Calculations on Ni3Cu2Al (space group #164) with r2SCAN+rVV10 yield a formation enthalpy of -0.23 eV per atom. With DFT-PBEsol, we obtain for Fe7Rh (space group #229) an electronic DOS in a window of about ±0.4 eV centered on the Fermi energy of 0.873 states/eV per atom, an electron spin polarization in an energy window around EF of 18.21 % and a highest spin magnetic moment among all atomic sites of 2.539 Bohr magnetons.